Calculated properties

With HSE06+D3(BJ), we obtain for ZrSn2S3Se3 [P3m1] (in the ZrPt2S3Se3 lattice) (remark: doubtful: the gap is so narrow that the bands may be crossed or inverted) a calculated Eg of 0.03 eV.
With r²SCAN, we obtain for ZnGa [R-3m] a calculated Eg of 0.00 eV.